Calculated properties

| Compound | Case | Theory | Remark | Result |
|---|---|---|---|---|
| Dy-substituted Pbca ZrO2 (antipolar orthorhombic), Dy/(all cations) = 18.8%, compensating O vacancy site fraction = 4.69% | stress-free, Zr26Dy6O61 SQS supercell, one configuration | r²SCAN+rVV10 | the antipolar phase is strongly distorted; a more distorted form of the stress-free antipolar phase is lower | mean Bader charge of Dy 2.20 e; mean Bader charge of Zr 2.68 e; mean Bader charge of O -1.36 e |
| polar orthorhombic (Pca21) Hf0.5Zr0.5O2 with Dy on 12.5% of the cation sites and compensating vacancies on 3.12% of the O sites | stress-free, one quasi-random Hf14Zr14Dy4O62 cell | r²SCAN+rVV10 | - | mean Bader charge of Dy 2.20 e; mean Bader charge of Hf 2.72 e; mean Bader charge of Zr 2.68 e; mean Bader charge of O -1.36 e |